Computed values

Crystal & Symmetry & System & Theory & Electronic density of states near the Fermi level (within about 0.2 eV) [states/eV per atom] & Average v$_{F}$ [10⁵ m/s] & Near-E$_{F}$ spin polarization [%] & max. atomic spin moment m$_{s}$ [μB] & Drude plasma energy ħω_p averaged over directions [eV] & ab-plane unscreened plasma frequency [eV] \\
\hline
tetragonal FePt$_{2}$Li & P4/mmm, no. 123 & using the FePt$_{2}$Ni cell parameters & DFT-PBEsol & 0.760 & 3.674 & -49.06 & 3.092 & 5.989 & 6.021 \\